DFT results

- Pb4SeTe3 (R-3m): DFT-PBEsol calculated band gap 0.5 eV
- Ca3Ga2As4 (C2/c): hybrid DFT (HSE06) calculated band gap 1.2 eV